DFT results

When a substitutional Co dopant in cubic diamond (carbon) (N↑ − N↓ equivalent to 0 μB at q = +1 and 1 μB at q = 0) is calculated with HSE06 (remark: such values missed their lab check), the free-to-bound emission linewidth at 0 K (electron capture in charge state +1) is 0.25 eV and the luminescence band width at 0 K for capture of a hole by the defect with charge 0 is 0.27 eV.
When the H–Ba complex (H$_{i}$–Ba$_{Hf}$) in monoclinic hafnium dioxide (space group P2$_1$/c) (total magnetic moment 1 μB for q = 0 and 0 μB for q = -1, metastable configuration at q = -1) is calculated with HISS (remark: one charge is never the lowest (negative U); such values missed their lab check), the free-to-bound emission linewidth at 0 K (electron capture in charge state 0) is 0.58 eV.
We ran HISS on Zr-site Pt in m-zirconium oxide (N↑ − N↓ equivalent to 0 μB at q = 0 and 1 μB at q = -1) (remark: one charge is never the lowest (negative U); the host also self-traps holes; such values missed their lab check) and found that its luminescence band width at 0 K for capture of a hole by the defect with charge -1 is 0.67 eV.
We ran HSE06 on Hf-site Rh in HZO (HfZrO$_4$) (space group Pc) (total magnetic moment 1 μB for q = -2 and 0 μB for q = -3, metastable configuration at q = -3) (remark: a lower electronic state was found; one vibration describes it poorly; the host also self-traps holes; such values missed their lab check) and found that its luminescence band width at 0 K for capture of a hole by the defect with charge -3 is 0.49 eV.
When Ca-site La in fluorite calcium fluoride (N↑ − N↓ equivalent to 0 μB at q = -1 and 1 μB at q = -2) is calculated with HISS (remark: a lower electronic state was found; such values missed their lab check), the luminescence band width at 0 K for capture of a hole by the defect with charge -2 is 0.56 eV.
We ran r²SCAN on the Si–Mg complex (Si$_{C}$–Mg$_{Si}$) in 4H-silicon carbide (space group P6$_3$mc) (Si at the h site, C at the k site, total moment 2 μB for q = +2 and 1 μB for q = +1, metastable geometry for q = +2) (remark: it has rearranged away from the named sites; one charge is never the lowest (negative U); such values missed their lab check) and found that its free-to-bound emission linewidth at 0 K (electron capture in charge state +2) is 0.39 eV.